{"compound": "Rb₄CdCl₆", "space_group": "No. 167", "method": "r²SCAN+rVV10", "valence-band hole effective mass within the ab plane [m_0]": 7.0, "hole effective mass along [001] [m_0]": 12}
{"compound": "RbLaTeCl₂", "space_group": "No. 63", "method": "r²SCAN+rVV10", "m_h* (∥ a) [m_0]": 4.6, "hole effective mass along [001] [m_0]": 9.0}
{"compound": "Ru₄O₃F₉", "space_group": "No. 1", "method": "r²SCAN", "hole mass along an axis tilted 3° from [11̄0] [m_0]": 9.4, "hole mass along an axis tilted 9° from [110] [m_0]": 30}
{"compound": "SrFe₃(P₂O₇)₂", "space_group": "No. 14", "method": "r²SCAN+U", "m_h* (∥ b) [m_0]": 15}
{"compound": "Ca₂SnS₃", "space_group": "No. 164", "method": "r²SCAN", "valence-band hole effective mass within the ab plane [m_0]": 0.79, "hole effective mass along [001] [m_0]": 0.35}
{"compound": "La₂MnGaO₆", "space_group": "No. 14", "method": "r²SCAN+U", "hole mass 10° off the ab-plane normal [m_0]": 0.63, "hole eff. mass (10° from a) [m_0]": 2.4, "m_h* (∥ b) [m_0]": 2.7}
{"compound": "BaBiRuO₆", "space_group": "No. 149", "method": "r²SCAN", "valence-band hole effective mass within the ab plane [m_0]": 18}
{"compound": "AuCl (aurous chloride)", "space_group": "No. 141", "method": "r²SCAN+rVV10", "valence-band hole effective mass within the ab plane [m_0]": 2.0, "hole effective mass along [001] [m_0]": 0.23}
{"compound": "BaGeTeO₆", "space_group": "No. 149", "method": "r²SCAN", "valence-band hole effective mass within the ab plane [m_0]": 4.3, "hole effective mass along [001] [m_0]": 4.4}
{"compound": "Ba₄AgAuO₆", "space_group": "No. 63", "method": "r²SCAN", "m_h* (∥ b) [m_0]": 0.77, "hole effective mass along [001] [m_0]": 0.89, "m_h* (∥ a) [m_0]": 1.8}
{"compound": "BaYAlTe₄", "space_group": "No. 11", "method": "r²SCAN+rVV10", "m_h* (∥ b) [m_0]": 0.24, "out-of-plane hole effective mass (⊥ ab) [m_0]": 1.8, "m_h* (∥ a) [m_0]": 2.5}
{"compound": "Rb₃Cd₂Cl₄F₃", "space_group": "No. 44", "method": "r²SCAN+rVV10", "hole effective mass along [001] [m_0]": 0.59, "m_h* (∥ a) [m_0]": 12, "m_h* (∥ b) [m_0]": 40}
{"compound": "stibivanite-2O (VSb₂O₅)", "method": "r²SCAN+U", "m_h* (∥ a) [m_0]": 4.6, "m_h* (∥ b) [m_0]": 34}
{"compound": "MgC₂ (magnesium dicarbide)", "space_group": "No. 136", "method": "r²SCAN", "valence-band hole effective mass within the ab plane [m_0]": 1.8, "hole effective mass along [001] [m_0]": 1.2}
{"compound": "Rb2KNaO2", "space_group": "Ibam", "method": "r²SCAN", "m_h* (∥ a) [m_0]": 2.9, "hole effective mass along [001] [m_0]": 7.7, "m_h* (∥ b) [m_0]": 17}
{"compound": "Ag₂HgSnTeS₃", "space_group": "No. 8", "method": "r²SCAN+rVV10", "m_h* (∥ b) [m_0]": 0.28, "hole mass 12° off the ab-plane normal [m_0]": 1.5, "hole eff. mass (12° from a) [m_0]": 9.6}
{"compound": "KCu₂HfBr₈", "space_group": "No. 2", "method": "r²SCAN+rVV10", "m* of holes at 4° from the c-axis [m_0]": 3.6, "hole eff. mass (24° from a) [m_0]": 14, "hole effective mass at 23° from the normal to the ac plane [m_0]": 17}
{"compound": "SbB3O6", "space_group": "C2", "method": "r²SCAN", "hole eff. mass (6° from a) [m_0]": 1.7, "m_h* (∥ b) [m_0]": 2.9, "hole mass 6° off the ab-plane normal [m_0]": 13}
{"compound": "VOF₃ (vanadyl trifluoride)", "space_group": "No. 29", "method": "r²SCAN+rVV10", "hole effective mass along [001] [m_0]": 3.1, "m_h* (∥ b) [m_0]": 8.7, "m_h* (∥ a) [m_0]": 19}
{"compound": "pseudowollastonite-type barium metagermanate", "space_group": "No. 15", "method": "r²SCAN", "hole mass along an axis tilted 9° from [101̄] [m_0]": 10, "m_h* (∥ b) [m_0]": 15, "hole effective mass along [101] [m_0]": 16}
{"compound": "KMn2InCl8", "space_group": "C2/m", "method": "r²SCAN+U+rVV10", "hole mass 18° off the ab-plane normal [m_0]": 4.7, "m_h* (∥ b) [m_0]": 9.1, "hole eff. mass (18° from a) [m_0]": 19}
{"compound": "InCrO₄", "space_group": "No. 63", "method": "r²SCAN+U", "m_h* (∥ a) [m_0]": 2.8, "hole effective mass along [001] [m_0]": 7.5}
{"compound": "Li₁₀ZnP₄S₁₆", "space_group": "No. 1", "method": "r²SCAN", "hole mass 3° off the ab-plane normal [m_0]": 1.4, "hole effective mass at 3° from the normal to the ac plane [m_0]": 2.0, "hole eff. mass (4° from a) [m_0]": 4.6}
{"compound": "Gd2GeI2", "space_group": "P-3m1", "method": "r²SCAN+rVV10", "valence-band hole effective mass within the ab plane [m_0]": 0.90, "hole effective mass along [001] [m_0]": 12}